First-principles data

We ran r2SCAN+rVV10 on B1 F2 (P4_2/mnm) and found that its reflectance at 589 nm is 6.413 %, its real refractive index (589 nm) is 0.612, its optical extinction coefficient at a wavelength of 589 nm is 0.131, its real refractive index (193 nm) is 1.171 and its optical extinction coefficient at a wavelength of 193 nm is 0.159.
We ran vdW-DF-cx on Au1 La1 O3 (Pm-3m) (remark: without LO-TO splitting) and found that its top zone-centre optical mode is 694 cm-1.
We ran DFT (r2SCAN) on Ba1 Pd2 Sb2 (I4/mmm) (uniaxially strained by +3.6% along [100]) and found that its DOS near E_F (about ±0.2 eV) is 0.410 states/eV per atom, its strain energy E_s is 9.496 meV/atom and its axial stress under uniaxial loading (tensile positive) is 3.390 GPa.
When anti-CdI2-type Ti2O (P-3m1) (+4.5% shear strain between [0001] and [1-100]) is calculated with DFT-PBEsol, the calculated E_g is 0.00 eV.